We ran transition-state theory on optB88-vdW//r²SCAN+rVV10 on the reaction HfCp(NMe2)3 → C11H22HfN3* + H* (by C-H scission; HfCp(NMe2)3 = (cyclopentadienyl)tris(dimethylamido)hafnium) at a full inhibitor layer of hexanethiol (bound by HexSH → C6H13S* + ½ H2; 6.1 per nm²) on clean (110) facet of W (1.48 nm² periodic slab, gas held at 10 Pa) (remark: not checked against measurements; from a constrained structure, not a true saddle; other bonds change too; the inhibitors move aside, over an unknown barrier; with estimated vibrations) and found that its log10 of the rate constant of the reaction from the adsorbed state in s⁻¹ (250 °C) is -112.0. When the reaction MoO2Br* + H2 → MoHOBr(OH)* on AlN(0001), with NH2 on three in four of the top Al atoms and NH3 on the rest, carrying the product of N-H* + MoO2Br2 → N-MoO2Br* + HBr (1.00 nm² cell, gas at 10 Pa) is calculated with transition-state theory on rev-vdW-DF2//r²SCAN+rVV10 (remark: not checked against measurements; the adsorbed and transition states count from slightly different forms of the surface; the polar slab has an unscreened field; the precursor's own reaction is doubtful; the reference surface relaxed to a lower form; with estimated vibrations), the log10 of the rate constant of the reaction from the adsorbed state in s⁻¹ (250 °C) is -3.2. We ran transition-state theory on optB88-vdW//r²SCAN+rVV10 on the reaction Hf(NMe2)4 → C8H23HfN4* + H* (by C-H scission; Hf(NMe2)4 = tetrakis(dimethylamido)hafnium) at a full inhibitor layer of aniline (bound by aniline → C6H6N* + H*; 2.7 per nm²) on unpassivated (010)-oriented NiSi (Pnma axes, with b the smallest lattice constant) (1.13 nm² periodic slab, gas held at 10 Pa) (remark: not checked against measurements; the slab has a lower form; with estimated vibrations) and found that its log10 of the rate constant of the reaction from the adsorbed state in s⁻¹ (250 °C) is -7.2. We ran transition-state theory on ωB97M-V//r²SCAN+rVV10 on the reaction [C6H5O]* + MoO2Cl2 → Cl* + [C6H5O]MoO2Cl at a full inhibitor layer of phenol (bound by phenol + OH* → C6H5O* + H2O; 4.1 per nm²), less one molecule per cell, on amorphous SiO2 with 4.1 OH/nm² (1.45 nm² periodic slab, gas held at 10 Pa) (remark: not checked against measurements; one patch of a glass that a learned potential made; the slab has a lower form; with estimated vibrations) and found that its log10 of the rate constant of the reaction from the adsorbed state in s⁻¹ (400 °C) is -1.5. We ran transition-state theory on rev-vdW-DF2//r²SCAN+rVV10 on the reaction Ru(cymene)(chd·H)* + H2 → RuH(cymene)(chd·H)* + H* (with that H on an atom that held the fragment) on amorphous Si3N4 with 4.3 NH2 and 4.3 NH per nm², carrying the product of N-H* + Ru(cymene)(chd) → N-Ru(cymene)(chd·H)* (1.16 nm² periodic slab, gas held at 10 Pa) (remark: not checked against measurements; a lower path may exist; its edge-sharing tetrahedra may be unusually reactive; one patch of a glass that a learned potential made; the reference surface relaxed to a lower form; the slab has a lower form; the surface rearranged as it relaxed; with estimated vibrations) and found that its log10 of the rate constant of the reaction from the adsorbed state in s⁻¹ (250 °C) is 1.3. When the reaction O-H* + Hf(NMe2)4 → O-Hf(NMe2)3* + HNMe2 (Hf(NMe2)4 = tetrakis(dimethylamido)hafnium) at a full inhibitor layer of dichlorodimethylsilane (bound by SiMe2Cl2 + H* → SiC2H6Cl* + HCl; 3.3 per nm²) on amorphous HfO2 with 6.7 OH/nm² (1.19 nm² periodic slab, gas held at 10 Pa) is calculated with transition-state theory on ωB97M-V//r²SCAN+rVV10 (remark: not checked against measurements; one patch of a glass that a learned potential made; with estimated vibrations), the log10 of the rate constant of the reaction from the adsorbed state in s⁻¹ (250 °C) is -17.3. We ran transition-state theory on optB88-vdW//r²SCAN+rVV10 on the reaction [C6H5O]* + Hf(NMe2)4 → NMe2* + [C6H5O]Hf(NMe2)3* (Hf(NMe2)4 = tetrakis(dimethylamido)hafnium) at a full inhibitor layer of phenol (bound by phenol → C6H5O* + ½ H2; 2.5 per nm²) on clean (0001) facet of Ru (1.57 nm² periodic slab, gas held at 10 Pa) (remark: not checked against measurements; an unconfirmed saddle; with estimated vibrations) and found that its log10 of the rate constant of the reaction from the adsorbed state in s⁻¹ (250 °C) is -2.6. When the reaction HfCp2Me2 → HfC11H13* + CH3* (HfCp2Me2 = bis(cyclopentadienyl)dimethylhafnium) at a full inhibitor layer of butanethiol (bound by BuSH → C4H9S* + ½ H2; 6.1 per nm²), less one molecule per cell, on clean (111) facet of Cu (1.48 nm² periodic slab, gas held at 10 Pa) is calculated with transition-state theory on rev-vdW-DF2//r²SCAN+rVV10 (remark: not checked against measurements; a surface atom is drawn up, over an unknown barrier; from a constrained structure, not a true saddle; the inhibitors move aside, over an unknown barrier; with estimated vibrations), the log10 of the rate constant of the reaction from the adsorbed state in s⁻¹ (250 °C) is -40.5. When the reaction NiCp2 → Ni(C5H5)* + C5H5* (NiCp2 = bis(cyclopentadienyl)nickel) at a full inhibitor layer of aniline (bound by aniline → C6H6N* + ½ H2; 4.5 per nm²) on bare (100) face of TiN (1.78 nm² periodic slab, gas held at 10 Pa) is calculated with transition-state theory on rev-vdW-DF2//r²SCAN+rVV10 (remark: not checked against measurements; from a constrained structure, not a true saddle; its electronic state is in doubt; with estimated vibrations), the log10 of the rate constant of the reaction from the adsorbed state in s⁻¹ (250 °C) is -63.2. We ran transition-state theory on HSE06-D3(BJ)//r²SCAN+rVV10 on the reaction MoCl5 → MoCl4* + Cl* at a full inhibitor layer of ethanol (bound by EtOH + OH* → C2H5O* + H2O; 3.4 per nm²) on amorphous WO3 slab with a surface OH density of 4.1 per nm², modeling the native oxide on tungsten (1.46 nm² periodic slab, gas held at 10 Pa) (remark: not checked against measurements; one patch of a glass that a learned potential made; with estimated vibrations) and found that its log10 of the rate constant of the reaction from the adsorbed state in s⁻¹ (400 °C) is 12.3. When the reaction O-H* + Ru(EtCp)(NC4H4) → O-Ru(NC4H4)* + EtCpH (Ru(EtCp)(NC4H4) = (ethylcyclopentadienyl)(pyrrolyl)ruthenium) on hydroxylated m-ZrO2(-111), bridging OH coverage 4.5 nm⁻² (1.33 nm² periodic slab, gas held at 10 Pa) is calculated with transition-state theory on optB88-vdW//r²SCAN+rVV10 (remark: r2SCAN+rVV10 missed its lab check on sticking probabilities; a higher saddle may lie on the way), the log10 of the rate constant of the reaction from the adsorbed state in s⁻¹ (250 °C) is -3.2. We ran transition-state theory on optB88-vdW//r²SCAN+rVV10 on the reaction [C5H7O2]* + Ru(tmm)(CO)3 → [C5H7O2]Ru(tmm)(CO)2* + CO (Ru(tmm)(CO)3 = tricarbonyl(trimethylenemethane)ruthenium) at a full inhibitor layer of acetylacetone (enol) (bound by Hacac → C5H7O2* + ½ H2; 3.3 per nm²), less one molecule per cell, on clean (110) facet of Mo (1.54 nm² periodic slab, gas held at 10 Pa) (remark: not checked against measurements; from a constrained structure, not a true saddle; the constraint may raise the top; with estimated vibrations) and found that its log10 of the rate constant of the reaction from the adsorbed state in s⁻¹ (250 °C) is -1.2.